First-principles data

1. Ru(0001) (clean surface), tricarbonyl(trimethylenemethane)ruthenium adsorbed on a full inhibitor layer of 3-hexyne (bound by hexyne → C6H9* + ½ H2; 3.2 per nm²), less one molecule per cell,, supercell area of 1.57 nm²: r2SCAN+rVV10 shortest distance from the molecule's H to an inhibitor's H 2.08 Å, height of the precursor's Ru above the undisturbed layer's top heavy atom 2.1 Å, net Bader charge of the adsorbed molecule -0.02 e